Computed values

formula; space group; system; functional; surface energy σ [J m-2]
Mg4Ir7As6; Im-3m; (100) surface, ending in half a plane of Mg4Ir2 over As; r2SCAN; 1.4
NdPt; Pnma; (100) surface, ending in Nd over Pt; r2SCAN; 1.3
Ti₃O₃N₂; Cmcm, orthorhombic; (010) facet, terminated by 2 O, with 2 Ti beneath; r2SCAN; 1.0
Ba2YbReO6; Fm-3m; (111) surface, ending in half a plane of Yb over BaO3; r2SCAN; 1.3
TiIn₂O₅; Pnma, orthorhombic; (101) facet, TiO₂-terminated, with InO beneath; r2SCAN; 0.9
Ga₆Zr₁₀N; P3̄1m, trigonal; (0001) facet, terminated by half a plane of Zr, with 3 Ga beneath; r2SCAN; 1.7
AuP₁₀; P1̄, triclinic; (1̄11) facet, Au₂P-terminated, with 2 P beneath; r²SCAN+rVV10; 0.2
CdSiN₂; I4̄2d, tetragonal; (102) facet, N-terminated, with Cd₂Si₂N₂ beneath; r2SCAN; 2.0
Cu₂BS₃; Cc, monoclinic; (010) facet, BS₂-terminated, with Cu beneath; r2SCAN; 0.4
C₁₁H₁₈CdO₁₀; P1̄, triclinic; (010) facet, terminated by 4 H (out of H₄O), with H, CHO, O (out of H₄O) and H beneath; r²SCAN+rVV10; 0.2
Heusler InTiCu₂; Fm3̄m, cubic; (100) facet, terminated by half a plane of Cu, with TiIn beneath; r2SCAN; 1.8
NbSbF₁₀; P1̄, triclinic; (001) facet, F-terminated, with F beneath; r²SCAN+rVV10; 0.1